DFT results

When a sheet of ZrSn2SeS5 is calculated with DFT-PBE, the directionally averaged hole effective mass (harmonic mean) is 0.407 m₀.
When GaScO3 (space group #155) is calculated with DFT-r2SCAN (remark: doubtful), the directionally averaged hole effective mass (harmonic mean) is 1.453 m₀.
We ran rVV10 on ordered Mo0.5W0.5Te2 (space group #12) (remark: doubtful) and found that its directionally averaged hole effective mass (harmonic mean) is 1.437 m₀.
We ran rSCAN on ordered Sn0.25Ge0.25Si0.5O2 (space group #6) and found that its directionally averaged hole effective mass (harmonic mean) is 1.388 m₀.
We ran DFT-PBE on ordered In0.5AlGa0.5O3 (space group #146) (remark: doubtful) and found that its directionally averaged hole effective mass (harmonic mean) is 1.744 m₀.
When a 2D form of 2H-stannic sulfide (2 layers thick) is calculated with revPBE+D3(BJ) (remark: doubtful: differences from other cells or methods may come from unequal k-meshes, smearings or other settings), the directionally averaged hole effective mass (harmonic mean) is 1.074 m₀.
When ordered Cs0.5K0.5PbBr3 (space group #38) is calculated with PBE+D3(BJ), the directionally averaged hole effective mass (harmonic mean) is 0.286 m₀.
When ordered Hf0.5Zr0.5Ge0.5Si0.5O4 (space group #82) is calculated with DFT-PBE (remark: doubtful), the directionally averaged hole effective mass (harmonic mean) is 1.552 m₀.
We ran rVV10 on a sheet of α-GeSe (space group Pnma) (3 layers) and found that its directionally averaged hole effective mass (harmonic mean) is 0.302 m₀.
When a 2D form of gallium monoselenide (space group #187) (2 layers thick) is calculated with PBE+D3(BJ), the directionally averaged hole effective mass (harmonic mean) is 2.061 m₀.
When GeBiSbTe4 (space group #160) is calculated with DFT-r2SCAN, the directionally averaged hole effective mass (harmonic mean) is 0.470 m₀.
When ordered Ga0.4Al0.6P0.6As0.4 (space group #44) is calculated with DFT-PBE, the directionally averaged hole effective mass (harmonic mean) is 0.241 m₀, the Hill shear modulus is 45.17 GPa and the VRH Young's modulus is 112.5 GPa.
We ran r²SCAN+D3(BJ) on a 2D form of TiHf2S6 (space group #12) (1L nanosheet) and found that its directionally averaged hole effective mass (harmonic mean) is 0.239 m₀.
When SnRbCsCl6 (space group #216) is calculated with DFT-PBEsol (remark: doubtful), the directionally averaged hole effective mass (harmonic mean) is 1.573 m₀.
When Li3Ga2AlS5O (space group Cm) is calculated with PBE+D3(BJ) (remark: doubtful), the directionally averaged hole effective mass (harmonic mean) is 0.546 m₀.
We ran DFT (LDA) on Al5In2AsP6 (space group #8) and found that its directionally averaged hole effective mass (harmonic mean) is 0.421 m₀.